Calculated properties

Q: What does DFT (r2SCAN) give for ZrTiZn6 in P-6m2?
A: The nearest-neighbour spacing d(Zn–Zn) is 2.68 Å, the first-neighbor distance r(Ti–Zn) is 2.73 Å and the first-neighbor distance r(Zr–Zn) is 2.78 Å.

Task: estimate the DFT (r2SCAN) result for La2Pd3CuSi4 in P-4m2.
Answer: first-neighbor distance r(Pd–Si) 2.45 Å, first-neighbor distance r(Cu–Si) 2.48 Å and first-neighbor distance r(La–Si) 3.25 Å

Task: estimate the DFT (r2SCAN) result for Sr4Mg3F14 in P-62m.
Answer: first-neighbor distance r(Mg–F) 1.94 Å and first-neighbor distance r(Sr–F) 2.46 Å

Q: What does r2SCAN+rVV10 give for C7H10N2O2 in P-1?
A: The first-neighbor distance r(C–H) is 1.08 Å, the first-neighbor distance r(C–O) is 1.23 Å, the nearest-neighbour spacing d(C–C) is 1.36 Å and the first-neighbor distance r(C–N) is 1.37 Å.

Task: estimate the r2SCAN+rVV10 result for C16H19ClO2S in P-1.
Answer: first-neighbor distance r(C–H) 1.08 Å, nearest-neighbour spacing d(C–C) 1.36 Å, first-neighbor distance r(C–O) 1.37 Å, first-neighbor distance r(O–S) 1.50 Å and first-neighbor distance r(C–Cl) 1.74 Å

Task: estimate the r2SCAN+rVV10 result for C7H5N3O in P2_1/c.
Answer: first-neighbor distance r(C–H) 1.08 Å, first-neighbor distance r(H–O) 1.09 Å, first-neighbor distance r(C–N) 1.16 Å and nearest-neighbour spacing d(C–C) 1.38 Å

Task: estimate the DFT (r2SCAN) result for ThFe2Si2 in I4/mmm.
Answer: first-neighbor distance r(Fe–Si) 2.37 Å and first-neighbor distance r(Th–Si) 3.14 Å

Task: estimate the r2SCAN+rVV10 result for La6Si2PBr3 in C2/m.
Answer: first-neighbor distance r(La–P) 2.93 Å, first-neighbor distance r(La–Si) 2.96 Å and first-neighbor distance r(La–Br) 3.25 Å

Task: estimate the r2SCAN+rVV10 result for C8H8N18O8 in P-1.
Answer: first-neighbor distance r(H–N) 1.01 Å, first-neighbor distance r(O–N) 1.22 Å and first-neighbor distance r(C–N) 1.31 Å

Q: What does r2SCAN+rVV10 give for Cs2Hg3I8 in Cm?
A: The first-neighbor distance r(Hg–I) is 2.71 Å and the first-neighbor distance r(Cs–I) is 3.85 Å.

Task: estimate the DFT (r2SCAN) result for LaZr3F15 in R3m.
Answer: first-neighbor distance r(Zr–F) 1.97 Å and first-neighbor distance r(La–F) 2.39 Å

Task: estimate the DFT (r2SCAN) result for Zr2MnAl3 in P6_3/mmc.
Answer: nearest-neighbour spacing d(Al–Al) 2.63 Å, first-neighbor distance r(Mn–Al) 2.65 Å and first-neighbor distance r(Zr–Al) 3.07 Å

Q: What does r2SCAN+rVV10 give for C12H10O4S2 in P-1?
A: The first-neighbor distance r(C–H) is 1.08 Å, the first-neighbor distance r(C–O) is 1.22 Å, the nearest-neighbour spacing d(C–C) is 1.38 Å and the first-neighbor distance r(C–S) is 1.72 Å.

Q: What does r2SCAN+U give for TlFe3(CO3)4 in C2?
A: The first-neighbor distance r(C–O) is 1.25 Å, the first-neighbor distance r(Fe–O) is 1.97 Å and the first-neighbor distance r(Tl–O) is 2.63 Å.

Q: What does DFT (r2SCAN) give for Ba2Pd5Au5 in Pmmm?
A: The first-neighbor distance r(Pd–Au) is 2.74 Å, the nearest-neighbour spacing d(Au–Au) is 2.80 Å and the first-neighbor distance r(Ba–Au) is 3.23 Å.

Q: What does r2SCAN+rVV10 give for YCuS2 in R-3m?
A: The first-neighbor distance r(Cu–S) is 2.11 Å and the first-neighbor distance r(Y–S) is 2.73 Å.